Computed values

ωB97M-V/C-PCM//B3LYP-D4 run on neutral aqueous hydrolysis of In(OH)2(H2O)–OIn(OH)2(H2O) (a cluster mimicking In2O3) at the In–O bond, +3 explicit H2O, pure H2O, hydrolysis (remark: this method missed its lab check; includes the metal's uptake of water; the metal may hold too few waters; forms with a further bridge, which can be much lower, were left out) finished: Gibbs energy change ΔG for forming the prereaction complex from the separated reactants at 25 °C = -59.6 kJ mol⁻¹, activation free energy ΔG‡ for breaking the In-O bond at 25 °C (referenced to infinitely separated reactants) = -17.3 kJ mol⁻¹, Gibbs free energy change from the separated reactants to the product complex at 25 °C = -12.7 kJ mol⁻¹
r2SCAN run on amorphous InGaZnO4 (cooled at 3 K/ps), O atom (bonded to 1 In, 1 Ga and 1 Zn; 3.79 Å from the defect) at an O vacancy holding two H (charge +2; as one H on metal and a hydroxyl; the missing O was bonded to 1 In, 1 Ga and 1 Zn; nearest metals In at 2.0 Å, Ga at 2.0 Å, Zn at 2.5 Å, Zn at 2.9 Å and Ga at 2.9 Å) (remark: such values missed their lab check; a learned potential made the glass) finished: C_Q (e²qQ/h) of ¹⁷O = 3.34 MHz, quadrupolar asymmetry parameter η_Q = 0.29
r2SCAN ΔSCF run on amorphous In-Zn-O with In:Zn = 1:3, Zn atom (neighbours O at 1.91, 1.94, 2.01 and 2.06 Å; nearest metal Zn at 2.66 Å), melt-quench model no. 3, without defects (remark: not checked against measurements; a learned potential made the glass) finished: Zn 2p XPS binding energy shift vs. the mean over Zn atoms in the defect-free film = -0.40 eV
r2SCAN run on Ru (P63/mmc, hexagonal), Y substituting for Ru at the (10-12) coherent twin boundary finished: q_Bader(Y), tighter site in the fault plane = 1.38 e, Y nearest-neighbor distance, tighter site in the fault plane = 2.624 Å, Bader charge of Y far from the fault = 1.47 e, d_NN(Y) far from the fault = 2.745 Å, relaxation volume at a bulk-like site far from the fault plane = 9.7 Å3
ωB97M-V//ωB97X-D3(BJ) run on gaseous SiF4(NMe3), name: tetrafluoro(trimethylamine)silicon (remark: the ion is at best metastable) finished: Si-centred 3s character of the orbital holding the additional electron in the fragmented anion = 35 %, Si-centred 3p character of the orbital holding the additional electron in the fragmented anion = 25 %, F-centred 2p character of the orbital holding the additional electron in the fragmented anion = 20 %, proportion of the fragmented anion's extra-electron orbital not accounted for by shells occupied in the isolated atoms = 12 %, r_rms of the excess-electron orbital (fragmented anion) = 1.9 Å
r2SCAN ΔSCF on r2SCAN+rVV10 geometries run on SiO2 (amorphous, dried, strained and exposed Si, free OH: 1.4/nm²), N atom (bonded to H, N and C) of intact adsorbed benzotriazole, coverage = 0.69/nm2 (remark: not checked against measurements; one small patch, and a learned potential made the glass; the surface is metastable, as it has a lower form; less sure, as electrons probably drifted into a level that the hole pulls down) finished: core-level N 1s binding-energy shift (relative to N bonded to H, C and N in gaseous benzotriazole) = 1.80 eV, final-state (screening) part of the N 1s shift (relative to N bonded to H, C and N in gaseous benzotriazole) = -0.73 eV
HSE06 run on diamond cubic Si (Fd-3m), Ge on Si's site next to interstitial Cr, charge +1, spin 5/2, about C2v symmetry, nucleus: Cr with 9 Si at 2.47 to 2.76 Å and 1 Ge at 2.78 Å, part of the defect and with the most spin (remark: not checked against measurements) finished: ⁵³Cr quadrupole coupling constant = 0.43 MHz
scalar-relativistic ωB97M-V run on isolated neutral Co–Pb atom pair, lowest state found, E(AB) − E(A) − E(B) (remark: not checked against measurements) finished: pair interaction energy at an interatomic distance of 0.8 Å = 482.7 eV, pair interaction energy at an interatomic distance of 0.9 Å = 298.9 eV
r2SCAN run on N occupying the oxygen site in amorphous 2:1:1 In-Ga-Zn oxide, charge -1, as a nitride ion, with N bonded to Zn at 1.86 Å, Zn at 1.88 Å, In at 2.06 Å, In at 2.08 Å (remark: a learned potential made the glass) finished: largest harmonic vibrational wavenumber with only the defect atoms free to move = 684 cm-1, net atomic charge of that N from Bader analysis = -1.50 e
one-shot HSE06 on r2SCAN+rVV10 orbitals and geometries run on free-standing (110) slab of tetragonal (P42/nmc) HfO2 with 7 cation layers, clean slab with symmetry constraints, indexed to a 3.6 × 3.6 × 5.2 Å bulk cell (remark: not checked against measurements) finished: relative energy of the parent bulk polymorph, referenced to bulk monoclinic P21/c = 155.5 meV per cation
RPBE//rev-vdW-DF2 run on CCCC* on Al-terminated RuAl(100) (remark: the same calculation in rev-vdW-DF2 missed its lab check) finished: formation energy referenced to gas-phase CH4 and H2 = 8.75 eV
PBE0-D3(BJ)//ωB97X-D3(BJ) (ωB97X-V for some structures) run on gas-phase addition MoO2(acac)2 + H2 → Mo(acac)2(OH)2, acac: acetylacetonate (remark: not checked against measurements) finished: heat of reaction ΔH at 298 K = -50.7 kJ mol⁻¹
r2SCAN+rVV10//rev-vdW-DF2 run on the reaction MoF6* → MoF5* + F* on Mo(110) precovered with 10.7 Si per nm², 1.12 nm² cell (remark: the same calculation in rev-vdW-DF2 missed its lab check on clean surfaces' barriers; the surface itself rearranges; only an estimate, as no saddle converged; further bonds break past the saddle) finished: E_a from the adsorbed reactant = 0.11 eV, E_a,app (from the gas-phase reactant) = -2.66 eV
rev-vdW-DF2 on r2SCAN+rVV10 geometries run on single Co atom on freestanding monolayer 1H-WSe2 with one W and its six coordinating Se atoms removed (remark: the same calculation in r2SCAN+rVV10 missed its lab check; the empty opening is metastable) finished: depth of the deepest binding site below the free-atom energy (positive if bound) = 4.99 eV, energy relative to an adatom on the pristine sheet at its deepest site = -2.92 eV
optB88-vdW//PBE0-D3(BJ) run on gas-phase reaction Al(MeCp)(CH3)2 → Al(MeCp)(CH3) + CH3 (remark: not checked against measurements) finished: ΔH_rxn at 298 K = 303.7 kJ mol⁻¹
transition-state theory on optB88-vdW//r2SCAN+rVV10 run on bare W(110), reaction AlMe3 → C3H8Al* + H* (by C-H scission; AlMe3 = trimethylaluminium) at a full inhibitor layer of bis(dimethylamino)dimethylsilane (bound by SiMe2(NMe2)2 → SiC4H12N* + C2H6N*; 1.3 per nm²), 1.48 nm² cell, gas at 10 Pa (remark: not checked against measurements; a higher saddle may lie on the way; from a constrained structure, not a true saddle; the top may be a constrained point on the way into the layer; with estimated vibrations) finished: lg(k/s⁻¹) for the reaction starting from the adsorbed state, 250 °C = 5.3
DD-r2SCAN run on 4H-SiC (P63mc, hexagonal), Pd_Si, at the h site of Si, total magnetic moment 3 μ_B for q = -1 and 2 μ_B for q = -2 (remark: such values missed their lab check) finished: energy released on relaxing charge state -1 from the equilibrium geometry of charge state -2 to its own = 0.26 eV, Huang–Rhys factor for lattice relaxation after the charge-state change -2 → -1, evaluated in charge state -1 = 3.7, 1D effective phonon energy ħΩ, charge -1, -1/-2 CCD = 59 meV, energy released on relaxing charge state -2 from the equilibrium geometry of charge state -1 to its own = 0.27 eV, Huang–Rhys factor for lattice relaxation after the charge-state change -1 → -2, evaluated in charge state -2 = 3.7, 1D effective phonon energy ħΩ, charge -2, -1/-2 CCD = 60 meV
optB88-vdW//rev-vdW-DF2 run on the reaction Ir(CH3NC(CH3)NCH2)(CO)2* → Ir(CO)2* + CH3NC(CH3)NCH2* on Ir(111) (remark: the same calculation in rev-vdW-DF2 missed its lab check) finished: E_a from the adsorbed reactant = 0.27 eV
RPBE//r2SCAN+rVV10 run on SrF2(111) surface, reaction Sr* + F* + C2H6(g) → Sr(C2H5)* + HF(g) at a top Sr atom (originally bonded to 7 F), A = 1.29 nm² per surface cell (remark: not checked against measurements) finished: ΔE_rxn for the ligand-uptake step = 3.54 eV
LDA on r2SCAN+rVV10 geometries run on a free-standing (101) film of 8 cation layers cut from polar orthorhombic (Pca21) ZrO2, polar axis c, with 2 × (O replaced by 2 F) on each face per 37 Å² cell (remark: not checked against measurements) finished: relative energy of the parent bulk polymorph, referenced to bulk monoclinic P21/c = 40.1 meV per cation
r2SCAN run on halfway point of 1/6[11-2] slip on the (111) plane in random fcc Ag0.25Au0.75, segregation-free (remark: rough) finished: expansion normal to the fault plane = 0.08 Å
LAK on r2SCAN+rVV10 geometries run on WSe2 (2H polytype, P63/mmc) containing 5.0×10²⁰ V atoms per cm³ on 3.12% of its W lattice sites, neutral dopants periodically arranged in the layered bulk, cell fixed to the undoped r2SCAN+rVV10 one, spin-orbit interaction omitted (remark: not checked against measurements) finished: mean height above the valence-band top of the V d level resonant with the conduction band = 1.86 eV, E_bottom(V d level in CB) − E_V = 1.61 eV, E_max(V d level in CB) − E_v = 2.02 eV, fractional occupation of the V d level in the conduction band = 0.0 %, V character of the V d level in the conduction band = 31 %
HSE06 run on alpha-Si3N4, Pt_i (remark: a lower state may be missing; a charge may not be stable; a further charge may be stable; the carriers may be the host's own; this method missed its lab check) finished: q_min (lowest stable charge state) = -4 e
HSE06 run on an O vacancy with 2 N in place of 2 O beside it near the interface of amorphous HfO2 on amorphous InGaZn4O7, 0.6 Å into the amorphous InGaZn4O7 from interface 1 (remark: one site in one model) finished: net spin magnetic moment in charge state +4 = 2 Bohr magnetons, Hirshfeld spin moment of the N atom carrying the most spin, charge state +4 = 0.76 Bohr magnetons